DFT results

Q: What does PET-OMat-S (machine-learned potential) give for CdHgSe2 (space group P-4m2)?
A: The bulk modulus is 43 GPa.

Q: What does DFT (r2SCAN) give for WFeNi$_6$ (space group No. 123) (at 7.5 gigapascals)?
A: The volume is 11 Å³/atom.

Q: What does hybrid DFT (HSE06) give for NaCdI$_3$ (space group No. 148) ((0001) in-plane biaxial strain of -2%)?
A: The calculated smallest direct gap is 3.418 eV and the hole mass (harmonic mean over directions) is 0.887 m_e.

Task: estimate the DFT (r2SCAN) result for Cd$_2$LaRh (space group No. 63) (+1% uniaxial deformation along [010]).
Answer: density of states within about 0.2 eV of the Fermi level 0.528 states/eV per atom, energy relative to the unstrained cell 0.653 meV/atom and uniaxial stress, positive in tension 1.086 GPa

Task: estimate the hybrid DFT (HSE06) result for CsNaOsO$_4$ (space group No. 82) (+2% uniaxial deformation along [001]).
Answer: calculated smallest direct gap 2.459 eV, energy relative to the unstrained cell 0.690 meV/atom and uniaxial stress, positive in tension 0.350 GPa

Q: What does DFT (r2SCAN) give for Sc4RuCu2Zn (space group R-3m)?
A: The density is 5.724 g/cm³, the mean distance to the nearest neighbour is 2.756 Å, the lattice constant a is 4.594 Å, the lattice constant c is 22.54 Å and the mean distance from the Cu site to its 14 nearest neighbours is 3.002 Å.

Q: What does DFT-PBEsol give for CaC$_4$O$_4$ (space group No. 141) (-1.6% uniaxial deformation along [100])?
A: The energy relative to the unstrained cell is 1.500 meV/atom and the uniaxial stress, positive in tension is -2.025 GPa.

Task: estimate the rMS-RPBEl result for Z-phase NbCrN (+1% uniaxial deformation along [110]).
Answer: density of states within about 0.2 eV of the Fermi level 0.373 states/eV per atom, energy relative to the unstrained cell 2.074 meV/atom and uniaxial stress, positive in tension 6.138 GPa

Q: What does DFT (r2SCAN) give for In5P2Sb3 (space group Immm) (+3.38% shear strain between [100] and [001])?
A: The mean distance to the nearest neighbour is 2.816 Å, the shortest distance from P to its first shell of neighbours is 2.659 Å and the longest distance from P to its first shell of neighbours is 2.927 Å.

Q: What does r2SCAN+rVV10 give for Na$_2$IrF$_6$ (space group No. 162) (at 15 gigapascals) (remark: doubtful: the run may have ended in a false, metastable or unconverged electronic or spin state)?
A: The density of states within about 0.2 eV of the Fermi level is 0.616 states/eV per atom, the spin polarisation near the Fermi level is -99.76 % and the largest spin moment on one atom is 0.569 μB.

Q: What does DFT (r2SCAN) give for ordered Cd$_{0.75}$Zn$_{0.25}$Se$_{0.625}$Te$_{0.375}$ (space group No. 156)?
A: The calculated smallest direct gap is 0.482 eV.

Q: What does DFT-PBEsol give for CaCoPdGe$_2$ (space group No. 119)?
A: The volume is 17 Å³/atom.

When Mo3Al (Pm-3n) is measured, a = 4.95 Å (A15) and the density is 8.2 g/cm³.
Task: estimate the DFT (r2SCAN) result for Cr3Si-type Mo$_3$Al.
Answer: lattice constant a 4.950 Å, density 8.619 g/cm³, mean distance to the nearest neighbour 2.548 Å, shortest distance from Mo to its first shell of neighbours 2.475 Å and longest distance from Mo to its first shell of neighbours 3.031 Å

As measured, BiFeO3 (perovskite, R3c) has an ordered moment of 3.7 μB (for Fe, neutron diffraction).
Q: What does SCAN give for super-tetragonal BiFeO$_3$?
A: The largest spin moment on one atom is 3.943 μB.

Task: estimate the rev-vdW-DF2 result for BiSbSe$_4$ (space group No. 2).
Answer: formation energy -0.2 eV/atom

Task: estimate the hybrid DFT (HSE06) result for TiWO$_5$ (space group No. 8).
Answer: calculated band gap 2.2 eV

Task: estimate the rev-vdW-DF2 result for TaCoTe2 (space group P21/c) (at 6 GPa).
Answer: calculated band gap 0.0 eV

Task: estimate the DFT (r2SCAN) result for BaGa$_2$Se$_4$ (space group No. 66).
Answer: hole mass (harmonic mean over directions) 0.708 m_e

Task: estimate the PET-OMAD-S+D3(BJ) (machine-learned potential) result for C$_{12}$H$_{10}$N$_2$Te$_2$ (space group No. 1) (at 1.5 gigapascals) (remark: without LO-TO splitting).
Answer: highest zone-center phonon frequency 3042 cm-1

Task: estimate the SevenNet-l3i5 (machine-learned potential) result for CaCdMo$_2$O$_8$ (space group No. 82) (remark: without LO-TO splitting).
Answer: highest zone-center phonon frequency 830 cm-1

Q: What does DFT-PBEsol give for Fe6GaTl (space group P4/mmm) (+0.75% biaxial strain in the (001) plane)?
A: The volume is 13 Å³/atom.

Q: What does PET-OMat-S (machine-learned potential) give for MgSnSe$_2$ (space group No. 12)?
A: The volume is 25 Å³/atom.

Task: estimate the hybrid DFT (HSE06) result for Ti2V2Cu3 (space group P3m1).
Answer: calculated band gap 0.0 eV

Task: estimate the vdW-DF-cx result for HfMo$_3$N$_4$ (space group No. 12) (-1% uniaxial deformation along [001]).
Answer: density of states within about 0.2 eV of the Fermi level 0.355 states/eV per atom

Q: What does PET-OMat-S (machine-learned potential) give for Fe$_4$MnPd$_3$ (space group No. 123)?
A: The shear modulus (Hill average) is 106.9 GPa, the Young's modulus (Hill average) is 265.9 GPa, the elastic constant C11 is 379.6 GPa, the elastic constant C12 is 72.35 GPa, the elastic constant C13 is 107.1 GPa and the elastic constant C33 is 243.8 GPa.

Q: What does HSE06+BSE give for ordered Zr$_{0.25}$Ti$_{0.75}$O$_2$ (space group No. 6) (+2.4% uniaxial deformation along [010])?
A: The binding energy of the lowest direct exciton is 0.501 eV, the energy of the lowest bright exciton is 3.707 eV and the refractive index at 589 nm with excitons is 2.472.

Task: estimate the DFT (r2SCAN) result for ordered Sn$_{0.5}$Ge$_{0.5}$Se$_{0.125}$S$_{0.125}$Te$_{0.75}$ (space group No. 2) ((001) in-plane biaxial strain of +1.2%).
Answer: longest distance from S to its first shell of neighbours 3.179 Å and strain normal to the (001) plane -0.610 %

Task: estimate the HSE06+D3 result for IF$_5$ (space group No. 36) (remark: doubtful).
Answer: mean electron effective mass 1.24 m_e

Q: What does hybrid DFT (HSE06) give for CoPtIr$_2$Ge$_2$Si$_6$ (space group No. 6)?
A: The volume is 15 Å³/atom.

Q: What does DFT-PBEsol give for Ti$_5$Li$_3$ (space group No. 123) (remark: without LO-TO splitting)?
A: The highest zone-center phonon frequency is 343 cm-1.

Q: What does OFR2 give for Ni$_2$N (space group No. 136) (remark: doubtful: it includes the strain energy of another functional's geometry)?
A: The formation energy is 0.1 eV/atom.

Task: estimate the DFT-PBEsol result for ordered RuSi$_{0.5}$Ge$_{0.5}$ (space group No. 4) (at the lattice parameters of Fe$_2$SiGe).
Answer: mean distance to the nearest neighbour 2.331 Å and mean distance from the Ru site to its 13 nearest neighbours 2.579 Å